Within r2SCAN meta-GGA, tetragonal Ta3Mo2Rh in P4/mmm is found to have a nearest neighbours (Ta–Mo) of 2.73 Å and a nearest neighbours (Ta–Rh) of 2.79 Å.